{"compound": "ZrO2", "space_group": "P42/nmc", "system": "(100) surface, 9.0 Å film", "method": "GGA-PBE", "remark": "doubtful: it includes the strain energy of another functional's geometry", "E_surf [J/m^2]": 1.29, "expt.": "ZrO2 (tetragonal, P42/nmc): mean surface energy = 0.9 J/m² (powder, nanostructure, surface enthalpy, nanocrystalline, area from XRD crystallite size, oxide melt solution calorimetry)"}
{"compound": "rutile vanadium(IV) oxide (001) surface", "system": "slab thickness = 4.3 Å", "method": "GGA-PBE", "E_surf [J/m^2]": 1.41}